First-principles data

1. InMo2O2 [No. 166]: r2SCAN meta-GGA formation energy per atom -1.21 eV atom⁻¹